Computed values

formula  case  method  remark  bond length Mo-H [Å]  shortest bond length Mo-Mo [Å]  longest bond length Mo-Mo [Å]  bond length Mo-S (to the adsorbate) [Å]
bare (110)-oriented molybdenum surface  surface Mo atom (bonded to H and 10 Mo, and to S of the adsorbate; 0.1 Å above the adsorbate-free surface's top heavy atom) beside reacted MeSH (split into CH3S (on Mo) and H (on Mo)), 0.89 nm⁻² coverage  r2SCAN+rVV10  other products may be lower  1.91  2.70  3.17  2.46